Computed values

Crystal, System, Method, Remark, Result
subsurface F interstitial in Rh(110), "1.6 × 10¹⁴ F atoms/cm², most stable position down to a depth of 2.15 Å", rev-vdW-DF2, this method missed its lab check on pure metals; a host atom moved far off its site, "absorption energy (F taken from gaseous HF minus ½ H2, negative if exothermic) 3.97 eV; energy relative to F on the surface 4.24 eV"
subsurface interstitial F under the Mo(111) surface, "1.9 F atoms/nm², most stable site 2.15 to 4.3 Å deep", RPBE on rescaled rev-vdW-DF2 geometries, the same calculation in rev-vdW-DF2 missed its lab check on pure metals, "absorption energy (F taken from gaseous HF minus ½ H2, negative if exothermic) 4.25 eV; energy relative to F on the surface 5.52 eV"
subsurface interstitial H under the Si/Ti-terminated C54-TiSi2(131) surface, "axes a < b < c, 1.4 H atoms/nm², most stable site up to 2.15 Å deep", rev-vdW-DF2, this method missed its lab check on pure metals, "absorption energy (H taken from gaseous ½ H2, negative if exothermic) 0.41 eV; energy relative to H on the surface 0.69 eV"
Si-terminated tetragonal WSi2(112) with subsurface interstitial S, "1.2 × 10¹⁴ S atoms/cm², most stable position down to a depth of 2.15 Å", BEEF-vdW on rescaled rev-vdW-DF2 geometries, "the same calculation in rev-vdW-DF2 missed its lab check on pure metals; metastable, as a structure with a displaced host atom lies over 1 eV lower", "absorption energy (S taken from gaseous H2S minus H2, negative if exothermic) 4.16 eV; energy relative to S on the surface 5.41 eV"
subsurface S interstitial in Ru(10-10), "S areal density 1.4 nm⁻², energetically preferred site between 2.15 and 4.3 Å deep", BEEF-vdW on rescaled rev-vdW-DF2 geometries, "the same calculation in rev-vdW-DF2 missed its lab check on pure metals; metastable, as a structure with a displaced host atom lies lower", "absorption energy (S taken from gaseous H2S minus H2, negative if exothermic) 3.61 eV; energy relative to S on the surface 6.17 eV"
atomic oxygen incorporated interstitially just below the Si-terminated (021) facet of ZrSi2, "axes c < a < b, 1.6 O atoms/nm², most stable site 2.58–5.16 Å below the surface", RPBE on rescaled rev-vdW-DF2 geometries, the same calculation in rev-vdW-DF2 missed its lab check on pure metals, "absorption energy (O taken from gaseous H2O minus H2, negative if exothermic) 1.25 eV; energy relative to O on the surface 2.33 eV"